Task: estimate the r2SCAN with the gap of HSE06, with independent particles result for Sc2IrO6 (space group P321) (gap: HSE06, wavelength: 365, period: 100, width: 30, height: 150).
Answer: index of refraction of the film at 365 nm 2.63 and film extinction coefficient at 365 nm 0.85

Q: What does r2SCAN with the gap of G₀W₀@r2SCAN, with independent particles give for NaNbO2 (space group P6_3/mmc) (gap: G0W0, wavelength: 365, period: 100, width: 30, height: 150)?
A: The index of refraction of the film at 365 nm is 3.21 and the film extinction coefficient at 365 nm is 1.03.

Q: What does PBEsol, with independent particles give for Ta6Fe16Si7 (space group Fm-3m) (gap: HSE06, wavelength: 365, period: 100, width: 30, height: 150)?
A: The index of refraction of the film at 365 nm is 2.33 and the film extinction coefficient at 365 nm is 3.29.

Task: estimate the r2SCAN, with independent particles result for ZnCr5Se8 (space group C2/m) (gap: HSE06, wavelength: 365, period: 100, width: 30, height: 150).
Answer: index of refraction of the film at 365 nm 3.00 and film extinction coefficient at 365 nm 1.54

Q: What does PBEsol, with independent particles give for Sc3Mo4 (space group I4/mmm) (gap: HSE06, wavelength: 365, period: 100, width: 30, height: 150)?
A: The index of refraction of the film at 365 nm is 3.00 and the film extinction coefficient at 365 nm is 3.39.

Task: estimate the PBEsol, with independent particles result for body-centered tetragonal In (gap: HSE06, wavelength: 365, period: 100, width: 30, height: 150).
Answer: index of refraction of the film at 365 nm 0.41 and film extinction coefficient at 365 nm 3.78

Q: What does PBEsol, with independent particles give for HfZnGa (space group P-6m2) (gap: HSE06, wavelength: 365, period: 100, width: 30, height: 150)?
A: The index of refraction of the film at 365 nm is 3.55 and the film extinction coefficient at 365 nm is 2.91.

Task: estimate the r2SCAN, with independent particles result for Ti5Re4Cu (space group P4/mmm) (gap: HSE06, wavelength: 365, period: 100, width: 30, height: 200).
Answer: index of refraction of the film at 365 nm 3.78 and film extinction coefficient at 365 nm 2.79

Task: estimate the PBEsol, with independent particles result for ScCoGe (space group Pnma) (gap: HSE06, wavelength: 365, period: 100, width: 30, height: 150).
Answer: index of refraction of the film at 365 nm 2.61 and film extinction coefficient at 365 nm 2.16

Task: estimate the PBEsol, with independent particles result for ScTaRu2 (space group Fm-3m) (gap: HSE06, wavelength: 365, period: 100, width: 30, height: 150).
Answer: index of refraction of the film at 365 nm 3.71 and film extinction coefficient at 365 nm 3.33